[DFT (PBEsol)] Ni-Cu-Al compound NiCuAl (Cmcm, #63), (010)-plane biaxial strain: +2.4%, cell clamped out of plane (remark: without LO-TO splitting): highest phonon wavenumber at q = 0 (without LO–TO splitting) = 325 cm⁻¹